Formula, Symmetry, System, Functional, Remark, Result
monoclinic Ge3Sn2SiN8, Pm, -, PET-OMat-S+D3(BJ) (machine-learned potential), -, Voigt–Reuss–Hill shear modulus 51.66 GPa; VRH Young's modulus 134.2 GPa; highest phonon frequency at q = 0 for the cell used in the calculation 895.7 cm-1
indium nitride, -, "(11-20)-cut slab, ≈7 Å thick, In → Sc substitution at the outermost In sites", DFT (PBEsol), -, ionization potential 3.78 eV
orthorhombic PdSe2, Pbca, "neutral Pd vacancy, 24-atom cell, Se-rich", rVV10, -, formation energy 0.06 eV
rutile-type silica, -, "neutral oxygen vacancy (V_O), 24-atom host supercell, O-rich regime", DFT-LDA, doubtful, formation energy 7.11 eV
Sn3S2Se3Te, -, 2D slab, PBE+D3, -, electron affinity 5.31 eV
monoclinic W2S3Se, P2/m, "2D slab, 1-layer", HSE06 hybrid DFT, doubtful, electron affinity 3.33 eV
ZnIn3Se3S, Pm-3m, -, DFT-LDA, -, formation enthalpy -0.47 eV atom⁻¹
In6Ga6As2PSb9, P1, -, r²SCAN+D3(BJ), -, V/N 29.5 Å³/atom